Calculated properties

- Si-I, S_Si–V_Si, charge -1, spin 1/2, about Cs symmetry, nucleus: Si with 4 Si at 2.36 to 2.37 Å, 4.06 Å from the atom with the most spin, mean of 2 alike: HSE (remark: sensitive to the k-mesh; rough, as it's sensitive to the k-mesh; the isotropic part lacks core polarization) isotropic ²⁹Si hyperfine coupling a -16.8 MHz, axial ²⁹Si hyperfine coupling b (A∥ = a + 2b) -2.16 MHz
- α-Al2O3 (R-3c), Cl on O's site, charge +1, no free-carrier scattering, 1e20 defects/cm³: PBEsol (partly with r2SCAN force constants) + T-matrix and Boltzmann transport (remark: the same calculation in r2SCAN missed its lab check on dopants that give free carriers) mean phonon-defect scattering rate from the mass change alone (2 THz) 0.043 ns⁻¹, mean phonon-defect scattering rate from the mass change alone (3 THz) 0.24 ns⁻¹, mean phonon-defect scattering rate from the mass change alone (4 THz) 0.88 ns⁻¹, mean phonon-defect scattering rate from the mass change alone (6 THz) 8.8 ns⁻¹, mean phonon-defect scattering rate from the mass change alone (8 THz) 25 ns⁻¹, mean phonon-defect scattering rate from the mass change alone (12 THz) 29 ns⁻¹
- SiH3OC(CH3)(CHC(CH3)(O))/NiSi(111) (Ni/Si termination): rev-vdW-DF2 (remark: this method missed its lab check on binding energies; a lower, chelated state may have been missed) harmonic free energy of adsorption at 10 Pa (200 °C) -0.65 eV, harmonic free energy of adsorption at 10 Pa (300 °C) -0.34 eV, harmonic free energy of adsorption at 10 Pa (400 °C) -0.04 eV
- amorphous Si3N4 with surface densities of 4.3 NH2 and 4.3 NH per nm², reaction N-H* + Si(nBu)(OH)3 → N-Si(nBu)(OH)2* + H2O (Si(nBu)(OH)3 = butyltrihydroxysilane), cell footprint 1.16 nm², gas pressure set to 10 Pa: transition-state theory on HSE06-D3(BJ)//r2SCAN+rVV10 (remark: r2SCAN+rVV10 missed its lab check on sticking probabilities; its edge-sharing tetrahedra may be unusually reactive; one patch of a glass that a learned potential made; the slab has a lower form; with estimated vibrations) log10 of the rate constant of the reaction from the adsorbed state in s⁻¹ (250 °C) -3.3
- polar orthorhombic (Pca21) Hf0.5Zr0.5O2, (111) film at 0% biaxial strain, one quasi-random Hf16Zr16O64 cell, single domain, axis 1 the long one and 3 along the polarization as counted from fluorite: r2SCAN+rVV10 (remark: not checked against measurements) elastic constant C44 93 GPa, elastic constant C55 95 GPa, elastic constant C66 135 GPa
- amorphous In-Ga-Zn oxide (In:Ga:Zn = 1:2:1), Ga atom (neighbours O at 1.83, 1.85, 1.85 and 1.85 Å; nearest metal In at 2.99 Å; 2.72 Å from the defect) at interstitial H (charge 0; as H on metal; nearest metals Zn at 1.9 Å, Ga at 2.7 Å, Ga at 3.0 Å, Ga at 3.2 Å and Zn at 3.4 Å): r²SCAN (remark: a learned potential made the glass; the structure isn't a minimum in HSE06; this method's Ga and In couplings were 30 to 70% too small in two measured radicals; the isotropic part lacks core polarization; this form is never the stable one in HSE06) isotropic ⁶⁹Ga hyperfine coupling -19.5 MHz, principal ⁶⁹Ga hyperfine value (smallest in size) -17.5 MHz, principal ⁶⁹Ga hyperfine value (middle in size) -20.0 MHz, principal ⁶⁹Ga hyperfine value (largest in size) -20.8 MHz
- ordered PbZr0.5Ti0.5O3 (R3m, #160), point defect Cu_Ti: HSE (remark: this charge state isn't settled) distance from the Cu atom to its nearest neighbour, O (charge -3) 1.84 Å, displacement of the Cu atom from the lattice site (charge -3) 0.91 Å
- Si3H8* → SiH3SiHSiH3* + H* on the Si-terminated tetragonal MoSi2(112) surface: optB88-vdW//rev-vdW-DF2 (remark: not checked against measurements) reaction energy (each species adsorbed separately) -1.20 eV
- zirconium arsenide Zr7As4 (C2/m, #12), crystal structure from r²SCAN, cell edges b, c, a in order of increasing length: r2SCAN + Boltzmann transport with a constant mean free path (remark: not checked against measurements) transverse orbital magnetoresistance Δρ/ρ (averaged over three axes, with field times mean free path at 100 T nm) 4.3 %, transverse orbital magnetoresistance Δρ/ρ (averaged over three axes, with field times mean free path at 1000 T nm) 92 %, longitudinal orbital magnetoresistance Δρ/ρ (averaged over three axes, with field times mean free path at 100 T nm) 2.5 %, longitudinal orbital magnetoresistance Δρ/ρ (averaged over three axes, with field times mean free path at 1000 T nm) 41 %
- ZnInGaO4 (R3m), vacancy on Ga's site, ordered model, charge -3, no free-carrier scattering, 1e20 defects/cm³, averaged over directions: PBEsol (partly with r2SCAN force constants) + T-matrix and Boltzmann transport (remark: the same calculation in r2SCAN missed its lab check on dopants that give free carriers; the defect's scattering is probably a little low; the real, disordered material conducts heat much less well; a lower structure may have been missed; this charge state may not be the stable one) lattice thermal conductivity at 300 K (free paths limited by boundaries to 20 nm) 4.20 W/(m K), lattice thermal conductivity at 300 K (free paths limited by boundaries to 100 nm) 6.66 W/(m K), lattice thermal conductivity at 300 K (free paths limited by boundaries to 1000 nm) 10.9 W/(m K)
- yttrium aluminum nitride YAl3N4 (Cm, #8), point defect Fe_Al, chemically ordered alloy, 2a site, 4 N neighbors, mean bond length 1.96 Å: HSE distance from the Fe atom to its nearest neighbour, N (charge +2) 1.92 Å, displacement of the Fe atom from the lattice site (charge +2) 0.15 Å, distance from the Fe atom to its nearest neighbour, N (charge +1) 1.88 Å, displacement of the Fe atom from the lattice site (charge +1) 0.02 Å, distance from the Fe atom to its nearest neighbour, N (charge 0) 1.98 Å, displacement of the Fe atom from the lattice site (charge 0) 0.02 Å
- reaction NiCp(NO)* → Ni(NO)* + (Cp)* on Si-terminated NiSi2(111): rev-vdW-DF2 (remark: this method puts whole depositions too far uphill) reaction energy (each species adsorbed separately) 0.02 eV
- gaseous TeH(SMe)⁺, doublet, cation of: hydrido(methanethiolato)tellurium: ωB97X-D3(BJ) zero-point energy 1.263 eV, lowest harmonic wavenumber 107 cm-1, highest harmonic wavenumber 3198 cm-1
- one Pd atom on suspended single-layer 1H-WSe2 with two adjacent Se2 double vacancies, each an empty column: HSE06+rVV10 on r2SCAN+rVV10 geometries (remark: the same calculation in r2SCAN+rVV10 missed its lab check) binding energy (at its deepest site, against the free atom, positive if bound) 4.06 eV, energy relative to the free atom (at the transition state for passing through) -2.66 eV, energy relative to an adatom on the pristine sheet (at its deepest site) -2.17 eV, energy relative to an adatom on the pristine sheet (at the transition state for passing through) -0.77 eV
- the reaction AlHI2* → AlI2* + H* on Al/Co-terminated CoAl(110): harmonic transition-state theory on RPBE//rev-vdW-DF2 (remark: an adsorbate has partly split; only an estimate, as no saddle converged) log10 of the forward rate constant in s⁻¹ (200 °C) 12.1, log10 of the forward rate constant in s⁻¹ (300 °C) 12.2, log10 of the forward rate constant in s⁻¹ (400 °C) 12.2
- diffusion of the Sc self-interstitial along the Σ11 (113)[1-10] symmetric tilt grain boundary in L12 Al3Sc: GGA-PBEsol (remark: not checked against measurements; a path might leave an antisite behind) migration barrier (along [1-10]) 1.65 eV